Fr2MgF4 in I4/mmm, no. 139 / HSE06 / computed band gap: 7.51 eV